Calculated properties

[DFT-HSE06] ZnO (zinc oxide), complex formed by silver replacing zinc and magnesium replacing zinc, charge +1, spin 1, about C1 symmetry, nucleus: O with 1 Mg at 1.93 Å, 2 Zn at 1.98 to 2.00 Å and 1 Ag at 2.09 Å, 2.09 Å from the atom with the most spin: principal component of A(¹⁷O) with the smallest absolute value = -1.26 MHz, ¹⁷O A-tensor eigenvalue of intermediate magnitude = 5.66 MHz, principal component of A(¹⁷O) with the largest absolute value = -33.2 MHz, core-polarization contribution to the ¹⁷O isotropic hyperfine coupling constant = 12.6 MHz
[DFT-HSE06] monoclinic HfO2, complex formed by niobium replacing hafnium and tin replacing hafnium, charge -2, spin 1/2, about C1 symmetry, nucleus: O with 1 Nb at 2.04 Å and 2 Hf at 2.07 to 2.13 Å, 2.04 Å from the atom with the most spin: principal component of A(¹⁷O) with the smallest absolute value = -4.77 MHz, ¹⁷O A-tensor eigenvalue of intermediate magnitude = 6.52 MHz, principal component of A(¹⁷O) with the largest absolute value = 8.23 MHz, core-polarization contribution to the ¹⁷O isotropic hyperfine coupling constant = 1.46 MHz